First-principles data

DFT (r2SCAN) gives ThGe2 [Cmmm] an electric field gradient V_zz at Th of -11.6 ×10²¹ V/m², an asymmetry parameter of the electric field gradient at Th of 0.23, a magnitude of C_Q(Th) of 874 MHz and a highest ν_NQR(Th) of 260 MHz.